DFT results

r2SCAN+rVV10 predicts that a free-standing (111) film of 8 cation layers cut from polar orthorhombic (Pca21) Hf0.5Zr0.5O2 (polar axis c, Hf and Zr in alternate planes, with 4 H2O taken up on each face and 1 × (H⁺ taken off on the positive face and H⁺ added on the negative face) per 45 Å² cell) (remark: not checked against measurements) has a surface stress along the 7.14 Å cell edge (tensile positive) of 1.33 N/m, a surface stress σs perpendicular to the 7.14 Å cell vector (negative if compressive) of 0.82 N/m and a magnitude of the shear component of the surface stress along the 7.14 Å axis of 0.07 N/m.